rhombohedral GaLu$_3$O$_6$ (R3); SevenNet-l3i5 (machine-learned potential); volume: 12.7 Å³ per atom
1T-vanadium(IV) selenide, lattice parameters set to PtSe$_2$ values; PBE+D3(BJ); net moment: 0.44 μB per atom